We ran r²SCAN+D4 on rhombohedral Ge5Te6 (R-3m) and found that its formation enthalpy is -0.03 eV/atom.
We ran the RPA on formation and cohesion (on r²SCAN's orbitals) on tetragonal NbAu2CuTe4 (P-42m) and found that its E_coh (RPA) is 3.47 eV/atom and its RPA-calculated E_form is -0.265 eV/atom.
We ran DFT (r2SCAN) on monoclinic BeLiN (100) (P21/c) and found that its ionisation energy is 3.61 eV.
When CaCo2Ga3 (Cmcm) is calculated with DFT (r2SCAN), the ρ is 6.20 g/cm3, the formation energy with respect to competing phases is 25 meV per atom, the cohesive energy is 3.68 eV/atom and the density of states at the Fermi level is 0.52 per eV per atom.
We ran DFT (r2SCAN) on tetragonal SnHgCs2Se4 (110) (I-42m) (remark: may be polar) and found that its γ_surf is 0.64 J m-2.
We ran DFT (r2SCAN) on orthorhombic Mo3Ti3B4 (012) (Amm2) and found that its γ_surf is 3.42 J m-2.
When hexagonal Fe3Hf2Si (10-13) (P63/mmc) is calculated with r²SCAN+rVV10, the γ_surf is 2.89 J m-2.
We ran AFQMC on cohesion (against r²SCAN+rVV10) on BaAgP (P63/mmc) and found that its AFQMC correction to the cohesive energy is -0.35 eV/atom.
We ran DFT (r2SCAN) on hexagonal Pt4LaB (P6/mmm) and found that its ρ is 15.39 g/cm3, its formation energy with respect to competing phases is 3 meV per atom, its cohesive energy is 6.36 eV/atom and its density of states at the Fermi level is 0.28 per eV per atom.
We ran diffusion Monte Carlo on cohesion (with LDA's fixed nodes, against r²SCAN+rVV10) on vacancy-ordered double perovskite Cs2TeBr6 (Fm-3m) and found that its DMC correction to E_coh is -0.13 eV/atom.
We ran DFT (r2SCAN) on tolovkite (IrSbS) (P213) and found that its calculated bandgap is 1.72 eV.
When HfVF6 (Fm-3m) is calculated with r²SCAN+U, the largest local moment is 2.27 μ_B, the μ_0M is 0.00 T and the energy of the lowest non-ferromagnetic order relative to the ferromagnetic state is -2 meV per magnetic atom.
When monoclinic NbCsSBr4 (C2) is calculated with hybrid DFT (HSE06) (remark: relaxed again to a b axis 9% longer than its try's), the ω of the strongest Raman line (ω > 50 cm⁻¹, HSE06) is 551 cm-1, the dS/dΩ of the strongest Raman line with ω > 50 cm⁻¹ (HSE06) is 286.2 10⁻⁹ per cm and steradian, the HSE06 Raman efficiency summed over all non-longitudinal modes above 50 cm⁻¹ is 1088.6 10⁻⁹ per cm and steradian, the fraction of the total integrated Raman intensity in the strongest peak (HSE06) is 26 % and the highest Γ-point phonon frequency without LO–TO splitting (HSE06) is 551 cm-1.
We ran the RPA on formation and cohesion (on r²SCAN's orbitals) on trigonal Ca2BaAs2 (P-3m1) and found that its RPA-calculated E_form is -1.34 eV/atom and its E_coh (RPA) is 3.45 eV/atom.
When double perovskite OsInSr2O6 is calculated with hybrid DFT (HSE06), the calculated smallest direct band-gap energy E_g,dir is 2.54 eV.
When rhombohedral NaKCl2 (R-3m) is calculated with r²SCAN+rVV10, the G-modulus is 13 GPa and the Young's modulus (Y) is 34 GPa.